compound, functional, result
Si2 surface species on an Al3Ta(110) slab with aluminum termination, rev-vdW-DF2, nearest-neighbour Si_ads–Al_surf distance 2.50 Å; nearest-neighbour Si_ads–Ta_surf distance 2.87 Å; Si-Si bond length of the adsorbed species 2.37 Å
Si2 adsorbed on Al-terminated γ-TiAl(110), rev-vdW-DF2, nearest-neighbour Si_ads–Al_surf distance 2.47 Å; nearest-neighbour Si_ads–Ti_surf distance 2.71 Å; Si-Si bond length of the adsorbed species 2.39 Å